DFT results

1. LaYCd6 [P4/mmm]: HSE12 compression modulus 58 GPa
2. tetragonal Ge2Si5 [I-4m2], Sn replacing Ge (Sn_Ge) (site 2 of 2), Sn doping level: 25%: HSE06 calculated largest Eg near the Fermi energy 0.671 eV, calculated electronic gap between occupied and empty levels 0.671 eV